DFT results

- Co(0001) on PdCoO2(01−12) (delafossite structure): r2SCAN+rVV10 work of separation 2.60 J/m², work of adhesion (at most twice the metal's surface energy) 2.60 J/m², contact angle 89 degrees, spacing 1.67 Å
- tetragonal Pt<sub>3</sub>Ge (211) on rock-salt MgO (100): r2SCAN+rVV10 (remark: this method failed a lab check: work of separation) work of separation 0.94 J/m²
- NiAl (110)/wurtzite-structured GaN (10−10): r2SCAN+rVV10 (remark: this method failed its lab check) work of separation 2.07 J/m², work of adhesion (at most twice the metal's surface energy) 2.07 J/m², contact angle 88 degrees
- cubic AuZn (111) on hexagonal MoSe<sub>2</sub> (0001): r2SCAN+rVV10 (remark: this method failed a lab check: work of separation) work of separation 0.67 J/m²
- Ni (111)/TiO<sub>2</sub> (110) (brookite type): r2SCAN+rVV10 (remark: this method failed a lab check: a work of adhesion's change between two substrates) work of separation 1.13 J/m², work of adhesion (at most twice the metal's surface energy) 1.13 J/m², contact angle 123 degrees [experimental value: Ni on TiO2: work of adhesion 1.76 J/m² (liquid metal, sessile drop)]
- I-42m V3S(101) on P2/c ScNbO4(010): r2SCAN+rVV10 (remark: this method failed a lab check: work of separation) work of separation 2.00 J/m²
- monoclinic HfS<sub>3</sub> (001) on trigonal CaCd<sub>2</sub>P<sub>2</sub> (0001): r2SCAN+rVV10 work of separation 0.42 J/m², shortest distance across 2.90 Å, interface dipole 0.39 eV
- I-42d CuAlTe2(103) on I-42d CuInSe2(103), fit 2: r2SCAN+rVV10 work of separation 1.42 J/m², shortest distance across 2.41 Å, interface dipole 0.23 eV
- orthorhombic Pd<sub>3</sub>S (110) on cubic GaN (110): r2SCAN+rVV10 (remark: this method failed a lab check: work of separation) work of separation 2.03 J/m²
- fluorite CaF<sub>2</sub> (111) on tetragonal TeO<sub>2</sub> (110): r2SCAN+rVV10 work of separation 0.39 J/m², shortest distance across 2.33 Å, interface dipole 0.09 eV
- Pbcn W2C(111) on Fm-3m TiC(100): r2SCAN+rVV10 work of separation 3.85 J/m², shortest distance across 1.98 Å, contact potential -0.12 eV
- I4/mcm Hf2Ge(211) on P4/nmm Ta2Se(001): r2SCAN+rVV10 work of separation 1.03 J/m², shortest distance across 2.57 Å, contact potential 0.54 eV
- Ru (0001)/rock salt-structured TaC (110): r2SCAN+rVV10 work of separation 5.15 J/m², work of adhesion (at most twice the metal's surface energy) 5.15 J/m², contact angle 54 degrees, spacing 2.04 Å
- Ia-3 Gd2O3(110) on Pbcn Rh2O3(010): r2SCAN+rVV10 work of separation 2.04 J/m², shortest distance across 2.06 Å, interface dipole -2.31 eV
- Cr (110)/TaN (11−20) (ε-TaN type): r2SCAN+rVV10 work of separation 3.37 J/m², work of adhesion (at most twice the metal's surface energy) 3.37 J/m², contact angle 86 degrees, spacing 1.69 Å
- rhombohedral RbTmS<sub>2</sub> (10-14) on tetragonal AlInP<sub>2</sub> (100) [zincblende (110)]: r2SCAN+rVV10 work of separation 0.79 J/m², shortest distance across 2.33 Å, interface dipole -1.82 eV